First-principles data

compound & space group & case & functional & remark & result \\
\hline
RuAl & Pm-3m & jump of one host Ru atom into a neighboring Ru vacancy, 2.98 Å jump with fractional vector 1, 0, 0 & LAK + a wind-force scattering model & the same calculation in r2SCAN missed its lab check; its sign is often wrong in transition metals & electromigration wind-force coefficient K, Z*$_{wind}$ × ρ, with j parallel to the jump vector (negative = force in the direction of electron flow) -143 μΩ cm \\
amorphous Si$_3$N$_4$ with surface densities of 4.3 NH$_2$ and 4.3 NH per nm² & - & reaction N-H* + Hf(NMe2)4 → N-Hf(NMe2)3* + HNMe2 (Hf(NMe2)4 = tetrakis(dimethylamido)hafnium) at a full inhibitor layer of methanesulfonic acid (bound by MeSO3H + NH2* → CH3SO3* + NH3; 3.4 per nm²), less one molecule per cell,, 1.16 nm² cell & r2SCAN+rVV10 & not checked against measurements; its edge-sharing tetrahedra may be unusually reactive; one patch of a glass that a learned potential made; the slab has a lower form & transition-state energy relative to the separated reactants 0.25 eV; ΔE‡ (from the adsorbed state) 1.27 eV; E$_{TS}$(inhibited) − E$_{TS}$(uninhibited), each at its best site 1.16 eV; energy change of reaction from isolated reactants to adsorbed products -0.06 eV; reaction energy including product desorption, relative to the separated reactants -0.30 eV \\
Pca2_1 Hf$_{0.5}$Zr$_{0.5}$O$_2$ (111) slab in vacuum (5 cation layers) & - & polar axis c, Hf and Zr in alternate planes, 1×2 cell, with 1 × (F⁻ added on the positive face and O replaced by F on the negative face) per 91 Å² cell & r2SCAN+rVV10 & not checked against measurements & mean bond length of F bound to 1 cation (at the polarization's positive face) 1.93 Å; mean Bader charge of F bound to 1 cation (at the polarization's positive face) -0.72 e; average bond length d$_{avg}$ of O coordinated to 2 metal atoms at the surface with positive polarization charge 2.03 angstrom; mean Bader charge q$_B$ of μ_2-O at the surface on the positive side of the polarization -1.28 e; average bond length d$_{avg}$ of O coordinated to 3 metal atoms at the surface with positive polarization charge 2.16 angstrom; mean Bader charge q$_B$ of μ_3-O at the surface on the positive side of the polarization -1.34 e \\
transition state of the gas-phase protolysis Ru(C2H5)Cp(CO)2 + HN(CH3)2 → Ru(N(CH3)2)Cp(CO)2 + C2H6 & - & singlet path & ωB97X-D3(BJ) & - & absolute frequency of the imaginary mode 1476 1/cm; internuclear distance R(Ru–H) of the additional bond between the two reactant fragments 2.00 angstrom; Mayer bond index of the additional Ru–H bond joining the two reactants 0.15; Σq_Hirshfeld (atoms of reactant 1) 0.00 e \\
a-InGaZnO (In:Ga:Zn = 3:1:2) & - & O atom (bonded to 2 In, 1 Ga and 1 Zn at 1.90 to 2.31 Å), defect-free, quenched sample 5 & LAK on r2SCAN geometries & such values missed their lab check; a learned potential made the glass & electric quadrupole coupling constant C_Q of the O-17 nucleus -3.10 MHz \\
ZrN(100) (clean surface) & - & surface Zr atom (bonded to 6 N; 2.3 Å below the surface's top heavy atom; one of 13 alike) & PBEsol ΔSCF on r2SCAN+rVV10 geometries & its lab check passed, but had no case like this; its calibration, in a metal, may not carry over & Zr 3d5/2 binding energy (referenced to the Fermi level, calibrated to one measured line) 179.48 eV \\
NI$_2$⁺ + I + 2e⁻ channel in electron ionization of gaseous NI$_3$ & - & - & r2SCAN-D4//ωB97X-D3(BJ) & not checked against measurements; a ground state's spin is unsure & thermodynamic threshold energy at 0 K 9.53 eV \\
the reaction O2* → 2 O* on Ru(10-15) precovered with 8.9 O per nm² & - & 1.35 nm² cell & harmonic transition-state theory on r2SCAN+rVV10//rev-vdW-DF2 & the same calculation in rev-vdW-DF2 missed its lab check on clean surfaces' barriers; the layer rearranges into a higher form than its reference, and a lower one may exist; the search may have missed a lower arrangement of the layer; any barrier to entering the layer is left out & log10 of the reactive sticking probability at 300 °C, assuming no blocking by the layer 0.0 \\
cubic Au & Fm$\bar{3}$m, no. 225 & Cd_Au at the (111) intrinsic stacking fault, relative to its site in the bulk & PBEsol on rescaled r2SCAN geometries (VASP) & not checked against measurements & site energy ΔE in a hexagonal (ABA) stacking environment, 1.2 Å from the central plane of the planar defect -0.054 eV; segregation energy in a cubic-stacked layer 3.6 Å from the fault centre -0.029 eV \\
reaction COF$_2$(g) → CF$_2$(g) + O(g) & - & - & PBE0-D3(BJ)//ωB97X-D3(BJ) & not checked against measurements & bond dissociation energy at 0 K 6.90 eV \\
gas-phase reaction Sn(vinyl)4 → SnH(vinyl)3 + C2H2 & - & - & transition-state theory on PBE0-D3(BJ) & not checked against measurements & base-10 logarithm of the high-pressure limiting rate constant (in s⁻¹) at 200 °C -22.5; base-10 logarithm of the high-pressure limiting rate constant (in s⁻¹) at 300 °C -16.2; base-10 logarithm of the high-pressure limiting rate constant (in s⁻¹) at 400 °C -11.7 \\
OH-terminated m-HfO$_2$($\bar{1}$11) (terminal OH: 2.3 nm⁻², bridging OH: 2.3 nm⁻²) & - & C atom (in C13H17Hf; bonded to 3 C and Hf; one of 2 alike) of the adsorbed product of the step O-H* + Hf(MeCp)2Me(OMe) → O-Hf(MeCp)2Me* + MeOH, coverage 0.76 per nm² & r2SCAN on r2SCAN+rVV10 geometries & the product may have lower forms & initial-state Bader charge of C (no core hole) -0.05 e; Q$_{Bader}$ of C (final state, incl. core-hole charge) -1.26 e; change in adsorbate Bader electron population from the ground state to the core-hole state (overestimates electron transfer) 0.13; max–min spread in initial-state C 1s chemical shifts among like atoms 0.08 eV \\